First-principles data

* amorphous InGaZnO4 (cooled at 270 K/ps), O atom (bonded to 1 In, 1 Ga and 1 Zn; 3.40 Å from the defect) at an O vacancy holding two H (charge +2; as one H on metal and a hydroxyl; the missing O was bonded to 2 In and 1 Ga; nearest metals Ga at 1.8 Å, In at 2.4 Å, Zn at 2.9 Å, In at 3.0 Å and In at 3.7 Å): LAK on r2SCAN geometries (remark: such values missed their lab check; a learned potential made the glass; the sign means little, as η is near 1) quadrupole coupling C_Q of ¹⁷O 3.85 MHz